compound, symmetry, functional, result
Nb2B, "Cmcm, no. 63", DFT-r2SCAN, net magnetic moment μ 0.00 μB/atom
pyrite-type zinc diselenide, "Pa-3, no. 205", DFT-r2SCAN, net magnetic moment μ 0.00 μB/atom
Li4(BH4)(NH2)3, "I2_13, no. 199", DFT-HSE06, computed Eg (direct) 5.30 eV
Tl4TiS4, "P2_1/c, no. 14", r²SCAN+rVV10, density 6.59 g/cc; E_compound − E_competing phases -25 meV atom⁻¹; cohesion energy 3.79 eV atom⁻¹